Simulation summary

r²SCAN with HSE06 band edges gives interstitial F in zinc-blende GaP (F-43m) (remark: a lower state may be missing) a (+1/-1) level relative to the valence band maximum of 0.50 eV and a (+1/-1) level's depth below the conduction band minimum of 1.76 eV. DD-RSH-CAM gives a substitutional gallium impurity at the zirconium site in m-ZrO2 (remark: this method missed its lab check) a (+1/-1) level relative to the valence band maximum of 1.95 eV and a (+1/-1) level's depth below the conduction band minimum of 4.33 eV. r²SCAN+rVV10 with HSE06 band edges predicts that interstitial Ti in zinc-blende GaSb (F-43m) (remark: an unsure finite-size correction; a lower state may be missing; spin-orbit coupling matters here, and is left out; less sure for a partly filled d or f shell; a charge may not be stable) has a (+2/+1) level relative to the valence band maximum of 0.11 eV and a (+2/+1) level's depth below the conduction band minimum of 0.77 eV. DFT (r2SCAN) gives the tantalum interstitial in monoclinic HfO2 (spin magnetic moments of 0 and 1 μB in charge states +5 and +4, respectively) (remark: the same atoms are lower as another defect; an unsure charge correction; this method missed its lab check) a (+5/+4) level relative to the valence band maximum of 1.50 eV and a (+5/+4) level's depth below the conduction band minimum of 3.08 eV. rev-vdW-DF2 predicts that substitutional P on the Se site in a freestanding puckered SnSe monolayer (remark: a shallow level, mostly set by the cell's size; depends on the cell's size; such values missed their lab check) has a (0/-1) level relative to the valence band maximum of 0.24 eV, a (0/-1) level's depth below the conduction band minimum of 0.78 eV and an absolute (0/-1) transition level (vacuum level = 0) of -4.30 eV. HISS gives an oxygen vacancy in alpha-quartz SiO2 (total magnetic moment 1 μB for q = +1 and 0 μB for q = 0, metastable configuration at q = +1) (remark: one charge is never the lowest (negative U); this method missed its lab check) a (+1/0) level relative to the valence band maximum of 2.19 eV and a (+1/0) level's depth below the conduction band minimum of 6.78 eV. hybrid DFT (HSE06) gives CH substituting for S in freestanding monolayer 2H-MoS2 (remark: depends on the cell's size; such values missed their lab check) a (+1/0) level relative to the valence band maximum of -0.23 eV, a (+1/0) level's depth below the conduction band minimum of 2.46 eV and an absolute (+1/0) transition level (vacuum level = 0) of -6.61 eV. DD-r²SCAN predicts that a vacancy–vacancy defect pair (V_O–V_O) in ZnO (spin magnetic moments of 1 and 0 μB in charge states +1 and 0, respectively) (remark: one charge is never the lowest (negative U); the pair isn't bound at some charges) has a (+1/0) level relative to the valence band maximum of 2.12 eV and a (+1/0) level's depth below the conduction band minimum of 1.23 eV. hybrid DFT (HSE06) predicts that the hydrogen interstitial in zinc blende Ge0.5Si0.5 (F-43m, no. 216) has a (+1/-1) level relative to the valence band maximum of 0.50 eV and a (+1/-1) level's depth below the conduction band minimum of 0.60 eV. DD-RSH-CAM predicts that Sr on Si's site in 4H-SiC (P63mc) (on the 2a site with 4 C neighbours at a mean 1.88 Å) has a (-1/-2) level relative to the valence band maximum of 1.95 eV and a (-1/-2) level's depth below the conduction band minimum of 1.39 eV. rev-vdW-DF2 gives N on S's site in free-standing monolayer WS2 (2H) under 2% biaxial tension (remark: such values missed their lab check) a (+1/0) level relative to the valence band maximum of -0.14 eV, a (+1/0) level's depth below the conduction band minimum of 1.59 eV, an absolute (+1/0) transition level (vacuum level = 0) of -6.00 eV, a (0/-1) level relative to the valence band maximum of 0.78 eV, a (0/-1) level's depth below the conduction band minimum of 0.67 eV and an absolute (0/-1) transition level (vacuum level = 0) of -5.09 eV. HISS predicts that a hydrogen–germanium defect pair (H_i–Ge_Ga) in GaN (total magnetic moment 1 μB for q = +1 and 0 μB for q = 0, metastable configuration at q = +1) (remark: one charge is never the lowest (negative U); the pair isn't bound at some charges; this method missed its lab check) has a (+1/0) level relative to the valence band maximum of 1.67 eV and a (+1/0) level's depth below the conduction band minimum of 2.39 eV.